HSE06 gives the N–vacancy complex (N_O–V_Mg) in MgO (space group Fm-3m, no. 225) (charge -2, spin 1/2, about C4v symmetry, nucleus: Mg with 5 O at 2.05 to 2.18 Å and 1 N at 2.09 Å, 2.09 Å from the atom with the most spin, mean of 4 alike) (remark: the isotropic part lacks core polarization) a ²⁵Mg isotropic hyperfine coupling constant of 3.91 MHz and an anisotropic ²⁵Mg hyperfine coupling constant b (A∥ = a + 2b) of -0.23 MHz.